Simulation summary

formula; system; theory; nearest-neighbour C_ads–Mo_surf distance [angstrom]; nearest-neighbour H_ads–Mo_surf distance [angstrom]; nearest-neighbour I_ads–Mo_surf distance [angstrom]; longest carbon-hydrogen bond length in the adsorbate [angstrom]; d(C–C) in the adsorbate [angstrom]; d(C–I) in the adsorbate [angstrom]
CH2CH2I(ads) on PF3-precovered Mo(110) with a PF3 areal density of 3.6 × 10^14 cm⁻²; surface cell area 1.12 nm²; rev-vdW-DF2; 2.32; 2.06; 2.79; 1.15; 1.50; 2.33